Computed values

Task: estimate the r2SCAN ΔSCF on r2SCAN+rVV10 geometries result for a C atom (bonded to 3 H and N; one of 10 alike) of intact adsorbed Ta(NMe2)5 on Ru(0001)-(2×2) with 0.25 ML of O in hcp sites (coverage 0.99 × 10¹⁴ cm⁻²) (remark: not checked against measurements; the hole is probably overscreened in this small cell).
Answer: C 1s binding energy shift relative to C bonded to 3 H and N in gas-phase Ta(NMe2)5, with the work function of the adsorbate-free surface added 0.17 eV and final-state (screening) part of the C 1s shift (relative to C bonded to 3 H and N in gaseous Ta(NMe2)5, after adding the adsorbate-free surface's work function) -1.33 eV

Task: estimate the PBEsol ΔSCF on r2SCAN+rVV10 geometries result for a C atom (bonded to H and 2 C; one of 3 alike) of intact adsorbed pyridine on pristine am-InGaZnO4 surface (coverage 0.86 × 10¹⁴ cm⁻²) (remark: not checked against measurements; one small patch, and a learned potential made the glass).
Answer: core-level C 1s binding-energy shift (relative to C bonded to H and 2 C in gaseous pyridine, 1.39 and 1.39 Å from its heavy neighbours) 0.64 eV

Q: What does PBEsol ΔSCF on r2SCAN+rVV10 geometries give for a C atom (in a molecule with no bond to the surface; bonded to H and 2 N; C-N 1.32 to 1.36 Å) of intact adsorbed 1,2,4-triazole on SiO2 (amorphous, 4.1 surface OH per nm²) (coverage 0.69 × 10¹⁴ cm⁻²) (remark: not checked against measurements; one small patch, and a learned potential made the glass; the surface is metastable, as it has a lower form)?
A: The core-level C 1s binding-energy shift (relative to C bonded to H and 2 N in gaseous triazole, 1.32 and 1.36 Å from its heavy neighbours) is 0.16 eV.

Q: What does RPBE ΔSCF on r2SCAN+rVV10 geometries give for a C atom (bonded to H and 2 C, and to Ru of the surface; one of 4 alike) of intact adsorbed benzotriazole on bare RuAl(110) (coverage 1.00 per nm²) (remark: not checked against measurements)?
A: The core-level C 1s binding-energy shift (relative to C bonded to H and 2 C in gaseous benzotriazole, 1.38 and 1.40 Å from its heavy neighbours, after adding the adsorbate-free surface's work function) is -1.45 eV.

Task: estimate the PBEsol ΔSCF on HSE06 geometries result for a C atom (bonded to 4 Si at 1.86 to 1.88 Å; 3.1 Å from the defect's centre; 5.3 Å into the 4H-SiC from the interface) at a C vacancy (charge 0; 3.8 Å into the 4H-SiC from the interface) in a stack of SiO2 on 4H-SiC(11-20) (remark: atoms' shifts narrowly missed their lab check; one small model of the interface).
Answer: C 1s binding energy shift with respect to the same atom without the defect -0.17 eV, C 1s core-level shift in the initial-state approximation, with respect to the same atom in the absence of the defect -0.11 eV and ΔE_B^final(C 1s), screening term only, vs. the same atom without the defect -0.06 eV

Task: estimate the PBEsol ΔSCF on r2SCAN+rVV10 geometries result for a C atom (bonded to H, O and C, and to 2 Mo of the surface) of intact adsorbed MeCHO on Mo(110) with one threefold-site O atom per two top-layer Mo atoms (2×1 periodicity) (coverage 0.89 × 10¹⁴ cm⁻²) (remark: not checked against measurements).
Answer: core-level C 1s binding-energy shift (relative to C bonded to H, O and C in gaseous MeCHO, after adding the adsorbate-free surface's work function) -3.77 eV

Q: What does PBEsol ΔSCF on r2SCAN+rVV10 geometries give for a C atom (in C5H7O2; bonded to O and 2 C; one of 2 alike) of reacted acetylacetone (enol) (split into C5H7O2 (on Ga) and H (on N)) on pristine GaN (10-10) facet (coverage 1.01 × 10¹⁴ cm⁻²) (remark: not checked against measurements; other products may be lower; less sure, as electrons probably drifted into a level that the hole pulls down)?
A: The C 1s XPS chemical shift with respect to the C atom of gaseous acetylacetone that is bonded to O and 2 C and lies 1.31, 1.38 and 1.49 Å from its non-hydrogen neighbours is -1.03 eV.

Task: estimate the PBEsol ΔSCF on r2SCAN+rVV10 geometries result for a C atom (bonded to 3 H and C, and to W of the surface; one of 2 alike) of intact adsorbed acetylacetone (enol) on bare W(110) (coverage 0.88 per nm²) (remark: not checked against measurements).
Answer: core-level C 1s binding-energy shift (relative to C bonded to 3 H and C in gaseous Hacac, 1.50 Å from its heavy neighbour, after adding the adsorbate-free surface's work function) -1.00 eV

Task: estimate the r2SCAN ΔSCF on r2SCAN+rVV10 geometries result for a C atom (bonded to 3 H and Si; C-Si 1.89 Å) of intact adsorbed SiMe4 on adsorbate-free Rh (111) facet (coverage 1.01 × 10¹⁴ cm⁻²) (remark: not checked against measurements).
Answer: core-level C 1s binding-energy shift (relative to C bonded to 3 H and Si in gaseous SiMe4, after adding the adsorbate-free surface's work function) -1.30 eV, initial-state part of the C 1s shift (relative to C bonded to 3 H and Si in gaseous SiMe4, after adding the adsorbate-free surface's work function) 1.39 eV and final-state (screening) part of the C 1s shift (relative to C bonded to 3 H and Si in gaseous SiMe4, after adding the adsorbate-free surface's work function) -2.69 eV

Q: What does HSE06 ΔSCF on r2SCAN+rVV10 geometries give for a C atom (bonded to 2 C and N) of intact adsorbed aniline on amorphous Al2O3 bearing 7.2 fluorine atoms per square nanometer (coverage 0.90 × 10¹⁴ cm⁻²) (remark: not checked against measurements; one small patch, and a learned potential made the glass; the surface is metastable, as it has a lower form; a bond of the surface opens)?
A: The ΔBE(C 1s) vs. C bonded to N and 2 C in C6H5NH2(g) is 0.91 eV.

Task: estimate the PBEsol ΔSCF on r2SCAN+rVV10 geometries result for a C atom (in C5H7O2; bonded to O and 2 C; one of 2 alike) of reacted acetylacetone (enol) (split into C5H7O2 (on Zr) and H (on O)) on hydroxylated monoclinic ZrO2(-111), with 4.5 bridging OH per nm² (coverage 0.75 per nm²) (remark: not checked against measurements; other products may be lower; less sure, as electrons probably drifted into a level that the hole pulls down).
Answer: C 1s XPS chemical shift with respect to the C atom of gaseous acetylacetone that is bonded to O and 2 C and lies 1.25, 1.43 and 1.50 Å from its non-hydrogen neighbours -1.21 eV

Q: What does PBEsol ΔSCF on r2SCAN+rVV10 geometries give for a C atom (in C12H15HfO; bonded to 3 C and Hf; one of 2 alike) of the adsorbed product of the step O-Hf(MeCp)2(OMe)* + H2O → O-Hf(MeCp)2(OH)* + MeOH (earlier: Hf(MeCp)2Me(OMe) binds at O-H and loses Me as CH4) on hydroxylated (-111) surface of monoclinic HfO2 with 2.3 terminal and 2.3 bridging OH groups per nm² (coverage 0.76 × 10¹⁴ cm⁻²) (remark: not checked against measurements; the product may have lower forms)?
A: The core-level C 1s binding-energy shift (relative to C bonded to 3 C and Hf in gaseous Hf(MeCp)2Me(OMe)) is -0.15 eV.

Task: estimate the r2SCAN ΔSCF on r2SCAN+rVV10 geometries result for a C atom (bonded to O and 2 C) of intact adsorbed hexafluoroacetylacetone (enol) on β-Si3N4(0001) (6.0 NH2/nm², 6.0 NH/nm²) (coverage 0.67 × 10¹⁴ cm⁻²) (remark: not checked against measurements; at best metastable, as a reacted form is lower).
Answer: chemical shift in C 1s binding energy against C bonded to O and 2 C in gaseous 1,1,1,5,5,5-hexafluoro-2,4-pentanedione (bonds of 1.23, 1.43 and 1.54 Å to heavy atoms) -4.27 eV, initial-state part of the C 1s shift (relative to C bonded to O and 2 C in gaseous Hhfac, 1.23, 1.43 and 1.54 Å from its heavy neighbours) -3.20 eV and final-state (screening) part of the C 1s shift (relative to C bonded to O and 2 C in gaseous Hhfac, 1.23, 1.43 and 1.54 Å from its heavy neighbours) -1.07 eV

Task: estimate the r2SCAN ΔSCF on r2SCAN+rVV10 geometries result for a C atom (bonded to N and 2 C; C-N 1.36 Å, C-C 1.39 to 1.41 Å) of intact adsorbed benzotriazole on adsorbate-free Cu (111) facet (coverage 1.14 × 10¹⁴ cm⁻²) (remark: not checked against measurements).
Answer: core-level C 1s binding-energy shift (relative to C bonded to N and 2 C in gaseous benzotriazole, 1.36, 1.39 and 1.41 Å from its heavy neighbours, after adding the adsorbate-free surface's work function) -0.67 eV, initial-state part of the C 1s shift (relative to C bonded to N and 2 C in gaseous benzotriazole, 1.36, 1.39 and 1.41 Å from its heavy neighbours, after adding the adsorbate-free surface's work function) 1.79 eV and final-state (screening) part of the C 1s shift (relative to C bonded to N and 2 C in gaseous benzotriazole, 1.36, 1.39 and 1.41 Å from its heavy neighbours, after adding the adsorbate-free surface's work function) -2.46 eV

Task: estimate the RPBE ΔSCF on r2SCAN+rVV10 geometries result for a C atom (in C2H5; bonded to 3 H and C) of reacted GaEt3 (split into C4H10Ga (on Al and Ni) and C2H5 (on Al and Ni)) on pristine NiAl (110) facet (coverage 1.08 × 10¹⁴ cm⁻²) (remark: not checked against measurements; other products may be lower).
Answer: C 1s core-level shift vs. C bonded to 3 H and C in gaseous TEGa (adsorbate-free surface work function added) -1.00 eV

Task: estimate the r2SCAN ΔSCF on r2SCAN+rVV10 geometries result for a C atom (in C5HF6O2, which has no bond to the surface; bonded to 3 F and C; one of 2 alike) of reacted hexafluoroacetylacetone (enol) (split into C5HF6O2 (with no bond to the surface) and H (on N)) on amorphous Si2N2O with 1.7 NH2, 3.4 OH and 3.4 NH per nm² (coverage 0.85 per nm²) (remark: not checked against measurements; one small patch, and a learned potential made the glass; the surface is metastable, as it has a lower form; other products may be lower).
Answer: C 1s CLS (reference: C in gas-phase Hhfac, bonded to 3 F and C, heavy-neighbour distances 1.34, 1.34, 1.34, 1.52 Å) -2.58 eV, initial-state part of the C 1s shift (relative to C bonded to 3 F and C in gaseous Hhfac, 1.34, 1.34, 1.34 and 1.52 Å from its heavy neighbours) -1.60 eV and final-state (screening) part of the C 1s shift (relative to C bonded to 3 F and C in gaseous Hhfac, 1.34, 1.34, 1.34 and 1.52 Å from its heavy neighbours) -0.98 eV

Task: estimate the r2SCAN ΔSCF on r2SCAN+rVV10 geometries result for a C atom (in C9H17N2Zr; bonded to H, 2 C and Zr; one of 5 alike) of reacted ZrCp(NMe2)3 (split into C9H17N2Zr (on Ir) and C2H6N (on Ir)) on adsorbate-free Ir (111) facet (coverage 0.98 × 10¹⁴ cm⁻²) (remark: not checked against measurements; other products may be lower; a charge-transfer final state, so the main line may lie higher).
Answer: core-level C 1s binding-energy shift (relative to C bonded to H, 2 C and Zr in gaseous ZrCp(NMe2)3, after adding the adsorbate-free surface's work function) 0.40 eV and final-state (screening) part of the C 1s shift (relative to C bonded to H, 2 C and Zr in gaseous ZrCp(NMe2)3, after adding the adsorbate-free surface's work function) -1.67 eV

Q: What does r2SCAN ΔSCF on r2SCAN+rVV10 geometries give for a C atom (bonded to H and 2 O) of intact adsorbed HCOOH on clean CoSi2(111) with the surface stacking sequence Si/Co/Si (coverage 0.91 × 10¹⁴ cm⁻²) (remark: not checked against measurements; at best metastable, as a reacted form is lower)?
A: The shift in carbon 1s binding energy, after addition of the substrate's work function before adsorption, from that of carbon bonded to H and 2 O in HCOOH vapour is -2.97 eV, the initial-state part of the C 1s shift (relative to C bonded to H and 2 O in gaseous HCOOH, after adding the adsorbate-free surface's work function) is 2.40 eV and the final-state (screening) part of the C 1s shift (relative to C bonded to H and 2 O in gaseous HCOOH, after adding the adsorbate-free surface's work function) is -5.37 eV.

Task: estimate the PBEsol ΔSCF on r2SCAN+rVV10 geometries result for a C atom (bonded to H and 2 C, and to Ni of the surface; one of 2 alike) of intact adsorbed aniline on bare NiSi(010), in the setting Pnma, whose b is the shortest axis (coverage 0.89 per nm²) (remark: not checked against measurements; the thin slab distorts; the surface is metastable, as it has a lower form).
Answer: C 1s binding energy shift vs. gaseous aniline (reference C bonded to H and 2 C, bond lengths to non-H atoms 1.39 and 1.39 Å) after adding the work function of the surface without the adsorbate -0.50 eV

Q: What does PBEsol ΔSCF on r2SCAN+rVV10 geometries give for a C atom (in C4H10AlO; bonded to 3 H and C; one of 2 alike) of the adsorbed product of the step Si-H* + AlMe2(OiPr) → Si-AlMe(OiPr)* + CH4 on Si(100)-(2×1), with one H on each dimer atom (coverage 0.85 per nm²) (remark: not checked against measurements; the product may have lower forms)?
A: The C 1s CLS (zero at C attached to 3 H and C in gas-phase Me2AlOiPr) is -1.02 eV.

Q: What does RPBE ΔSCF on r2SCAN+rVV10 geometries give for a C atom (in C5H7O; bonded to O and 2 C) of reacted acetylacetone (enol) (split into C5H7O (on Ta) and OH (on Ta)) on adsorbate-free cubic-phase TaN(100) with structural distortion (coverage 0.65 × 10¹⁴ cm⁻²) (remark: not checked against measurements; the thin slab distorts; the surface is metastable, as it has a lower form; the slab is probably too thin, so it may be 0.4 eV off; other products may be lower)?
A: The core-level C 1s binding-energy shift (relative to C bonded to O and 2 C in gaseous Hacac, 1.25, 1.43 and 1.50 Å from its heavy neighbours, after adding the adsorbate-free surface's work function) is -4.40 eV.